| crystal | case | functional | TS bond length of the new Al-O bond [Å] | TS bond length of the new C-O bond [Å] | saddle-point distance R(Al···C) of the bond broken in the reaction [Å] | saddle-point distance R(O···N) of the bond broken in the reaction [Å] | lower bound on the magnitude of the unstable-mode frequency at the transition state [1/cm] |
|---|---|---|---|---|---|---|---|
| hydroxylated α-Al2O3(0001) (15.3 bridging OH nm⁻²) | reaction O-AlMeCl* + N2O → O-AlCl(OMe)* + N2 (oxidant's insertion; following O-H* + AlMe2Cl → O-AlMeCl* + CH4; the grafted Al is bonded to one O and two OH of the surface), 1.37 nm² cell | r2SCAN+rVV10 | 1.97 | 2.19 | 2.20 | 1.46 | 746 |